Simulation summary

Calculations on Zn2SnO4 (P4122), with 12.5% of Zn replaced by Si (3.1 × 10^21 cm^-3) (dopants neutral and periodically repeated, 4-fold coordinated by O, cell held at the undoped r2SCAN lattice, Wyckoff site symmetry 1) with r²SCAN (remark: not checked against measurements; the host is distorted throughout the cell) yield an average Si nearest-neighbor distance of 1.651 Å, a length of the shortest bond to silicon of 1.599 Å, a longest Si nearest-neighbor bond length of 1.698 Å, a distance of Si from the ideal lattice position of 0.24 Å, an average distance from the original host atom to its nearest neighbors before substitution of 1.994 Å and a mean stress-free linear lattice strain of 0.293 %.